DFT results

According to HSE, lithium magnesium hafnium oxide (Li2MgHfO4) [No. 115] has a computed band gap Eg of 5.31 eV.